4H-SiC (P6<sub>3</sub>mc), hydrogen substituting for carbon (H<sub>C</sub>), substitutional 2a site bonded to 4 Si, mean bond length at the site 1.89 Å, atoms exchanged with the pure elemental phases by DFT-HSE06 (remark: not checked against measurements) => formation energy with Fermi level in mid gap 4.52 eV, most stable charge with Fermi level in mid gap 1 e, formation energy with Fermi level at valence band top (charge +3) 1.26 eV, formation energy with Fermi level at valence band top (charge +1) 2.95 eV, formation energy with Fermi level at valence band top (charge 0) 4.93 eV, formation energy with Fermi level at valence band top (charge -1) 7.54 eV
AlSb (F-43m), molybdenum substituting for aluminum (Mo<sub>Al</sub>), each chemical potential set to the energy per atom of the pure element by rev-vdW-DF2 with HSE06 band edges (remark: not checked against measurements) => formation energy with Fermi level in mid gap 3.57 eV, most stable charge with Fermi level in mid gap -1 e
diamond cubic Si (Fd-3m), Hf on Si's site, with the pure elements as reservoirs by rev-vdW-DF2 with HSE06 band edges (remark: not checked against measurements) => formation energy with Fermi level in mid gap 2.28 eV, most stable charge with Fermi level in mid gap 0.00 e
polar orthorhombic ZrO<sub>2</sub>, hafnium substituting for zirconium (Hf<sub>Zr</sub>), each chemical potential set to the energy per atom of the pure element by r²SCAN with HSE06 band edges (remark: not checked against measurements) => formation energy with Fermi level in mid gap -0.15 eV, most stable charge with Fermi level in mid gap 0.00 e
GeSi<sub>3</sub> (P-4m2), yttrium substituting for silicon (Y<sub>Si</sub>), ordered alloy, Wyckoff 2g, site coordination 2 Si + 2 Ge, d<sub>avg</sub> = 2.38 Å, all Δμ = 0 vs. the pure elements by DFT-HSE06 (remark: a hybrid suits this metal reservoir poorly; not checked against measurements) => formation energy with Fermi level in mid gap 2.12 eV, most stable charge with Fermi level in mid gap -1 e, formation energy with Fermi level at valence band top (charge +1) 2.06 eV, formation energy with Fermi level at valence band top (charge -1) 2.58 eV
cassiterite (SnO<sub>2</sub>), potassium substituting for tin (K<sub>Sn</sub>), each chemical potential set to the energy per atom of the pure element by r²SCAN with HSE06 band edges + a polaron self-interaction correction (remark: not checked against measurements) => formation energy with Fermi level in mid gap 9.51 eV, most stable charge with Fermi level in mid gap -2 e
alpha-Al<sub>2</sub>O<sub>3</sub>, rhenium substituting for aluminum (Re<sub>Al</sub>), each chemical potential set to the energy per atom of the pure element by DFT-HSE06 (remark: a hybrid suits this metal reservoir poorly; not checked against measurements) => formation energy with Fermi level in mid gap 7.01 eV, most stable charge with Fermi level in mid gap 1 e, formation energy with Fermi level at valence band top (charge +4) -0.68 eV, formation energy with Fermi level at valence band top (charge +3) -0.16 eV, formation energy with Fermi level at valence band top (charge +2) 1.00 eV, formation energy with Fermi level at valence band top (charge +1) 2.96 eV
zinc-blende GaP, nickel interstitial (Ni<sub>i</sub>), each chemical potential set to the energy per atom of the pure element by r²SCAN with HSE06 band edges (remark: a lower state may be missing; not checked against measurements) => formation energy with Fermi level in mid gap 1.40 eV, most stable charge with Fermi level in mid gap 0.00 e
zinc-blende InSb (F-43m), zinc substituting for indium (Zn<sub>In</sub>), each chemical potential set to the energy per atom of the pure element by r²SCAN+rVV10 with HSE06 band edges (remark: an unsure finite-size correction; not checked against measurements) => formation energy with Fermi level in mid gap 0.55 eV, most stable charge with Fermi level in mid gap -1 e
zinc-blende GeSi (F-43m), rhodium substituting for germanium (Rh<sub>Ge</sub>), each chemical potential set to the energy per atom of the pure element by rev-vdW-DF2 with HSE06 band edges (remark: not checked against measurements) => formation energy with Fermi level in mid gap 0.36 eV, most stable charge with Fermi level in mid gap 0.00 e
alpha-Ga2O3 (R-3c), Sn on Ga's site, with the pure elements as reservoirs by r²SCAN with HSE06 band edges (remark: not checked against measurements) => formation energy with Fermi level in mid gap 0.44 eV, most stable charge with Fermi level in mid gap 1 e
YAl3N4 (Cm), Mn on Y's site, an ordered alloy, with the pure elements as reservoirs by rev-vdW-DF2 with HSE06 band edges (remark: not checked against measurements) => formation energy with Fermi level in mid gap 1.61 eV, most stable charge with Fermi level in mid gap 1 e
A-type La<sub>2</sub>O<sub>3</sub>, tin substituting for lanthanum (Sn<sub>La</sub>), each chemical potential set to the energy per atom of the pure element by rev-vdW-DF2 with HSE06 band edges (remark: not checked against measurements) => formation energy with Fermi level in mid gap 5.72 eV, most stable charge with Fermi level in mid gap 1 e
InAl<sub>7</sub>N<sub>8</sub> (Cm), antimony substituting for aluminum (Sb<sub>Al</sub>), ordered alloy, Wyckoff position 2a, coordinated by 4 N at an average distance of 1.91 Å, chemical potentials referenced to the elemental phases by r²SCAN with HSE06 band edges (remark: not checked against measurements) => formation energy with Fermi level in mid gap 5.53 eV, most stable charge with Fermi level in mid gap 2 e
zinc-blende AlAs (F-43m), molybdenum interstitial (Mo<sub>i</sub>), each chemical potential set to the energy per atom of the pure element by DFT-HSE06 (remark: a lower state may be missing; a hybrid suits this metal reservoir poorly; not checked against measurements) => formation energy with Fermi level in mid gap 2.81 eV, most stable charge with Fermi level in mid gap 0.00 e, formation energy with Fermi level at valence band top (charge +2) 1.34 eV, formation energy with Fermi level at valence band top (charge +1) 1.78 eV, formation energy with Fermi level at valence band top (charge 0) 2.81 eV
GaAl<sub>7</sub>N<sub>8</sub> (Cm), phosphorus substituting for aluminum (P<sub>Al</sub>), chemically ordered alloy, 4b position with a first shell of 4 N at a mean radius of 1.89 Å, each μ fixed at its elemental-phase value by rev-vdW-DF2 with HSE06 band edges (remark: not checked against measurements) => formation energy with Fermi level in mid gap 3.23 eV, most stable charge with Fermi level in mid gap 2 e